Calculated properties

According to r²SCAN, orthorhombic Zn5SSe2Te2 [Imm2] (uniaxially strained by -2.4% along [100]) has a maximum distance from Te to its first-shell neighbors of 2.602 Å and an average strain perpendicular to the loading direction of 0.685 %.
According to PBE+D3(BJ), HfTe5 [Cmcm] (-2% biaxial strain in the (010) plane) has a maximum distance from Te to its first-shell neighbors of 3.408 Å and a lattice strain Δd/d0 of the (010) planes of 0.685 %.
At the GGA-PBE level, orthorhombic Cd3SSeTe [Imm2] ((001) biaxial strain, ε = -1%) shows a maximum distance from Te to its first-shell neighbors of 2.822 Å and a lattice strain Δd/d0 of the (001) planes of 1.385 %.
At the r²SCAN level, monoclinic Ge5STe4 [Cm] ((001) biaxial strain, ε = +1.2%) shows a maximum distance from Te to its first-shell neighbors of 3.403 Å and a lattice strain Δd/d0 of the (001) planes of -0.971 %.